Computed values

At the PBEsol level, the (100) surface of BaCO3 (C2/m) (10.1 Å film) shows a calculated lowest direct band-gap energy E_dir of 3.890 eV.
According to r2SCAN+D3(BJ), a Te_Br center (site 3 of 3) in NbBr₄ (niobium tetrabromide) (#12) (12.5% Te-doped) has a lattice constant b of 7.405 Å, a unit-cell edge length c of 8.674 Å, an average nearest-neighbor distance at the 2-coordinate dopant site of 2.668 Å and an atomic volume change ΔΩ/Ω0 of 3.243 %.